r2SCAN run on breithauptite (NiSb) in P63/mmc, (0001) surface, ending in half a plane of Sb over Ni finished: tensile surface stress averaged over directions = 1.5 N/m
r2SCAN run on Mg3Au2Sn intermetallic in P4/mmm, #123, (001) face, terminated by half a layer of Sn, with Mg beneath finished: tensile surface stress averaged over directions = 0.2 N/m
r2SCAN run on Co5Ni in P-62m, (10-10) surface, ending in 2 Co over CoNi finished: tensile surface stress averaged over directions = 1.1 N/m
r2SCAN run on magnesium bismuthate (Bi2MgO6) in P42/mnm, #136, (201) face, O-terminated, with Bi, O, O and Mg beneath finished: tensile surface stress averaged over directions = -0.7 N/m
r2SCAN+rVV10 run on Sr2Sn(Se4)(OH)6·6H2O in P-1, (010) surface, ending in H over half a plane of O and H finished: tensile surface stress averaged over directions = 0.2 N/m
r2SCAN+rVV10 run on tantalum tetratelluride (TaTe4) in P4/ncc, #130, (110) face, terminated by 2 Te, with Te beneath finished: tensile surface stress averaged over directions = -0.2 N/m
r2SCAN run on U2W3Si4 in P21/c, (010) surface, ending in UW over Si finished: tensile surface stress averaged over directions = 2.2 N/m
r2SCAN run on silver oxide (Ag3O) in P-31m, #162, (0001) face, terminated by half a layer of O, with 3 Ag beneath finished: tensile surface stress averaged over directions = 1.1 N/m
r2SCAN run on terbium magnesium germanide (Tb2MgGe2) in P4/mbm, #127, (100) face, terminated by half a layer of Mg, with Ge beneath finished: tensile surface stress averaged over directions = 0.7 N/m
r2SCAN run on D019 MoCo3 in P63/mmc, #194, (10-11) face, MoCo-terminated, with 2 Co beneath finished: tensile surface stress averaged over directions = 1.6 N/m
r2SCAN run on SrMg2Au intermetallic in Cmcm, #63, (100) face, SrMg2Au-terminated, with SrMg2Au beneath finished: tensile surface stress averaged over directions = 0.6 N/m
r2SCAN+U run on magnesium iron oxide (Mg3Fe2O7) in Cmc21, #36, (100) face, O-terminated, with Mg beneath finished: tensile surface stress averaged over directions = -0.3 N/m